First-principles data

compound	system	method	remark	migration energy [eV]
cubic zinc sulphide	interstitial boron (B_i) diffusion, path: the lowest for long-range travel, charge +3	r²SCAN	not checked against measurements	1.17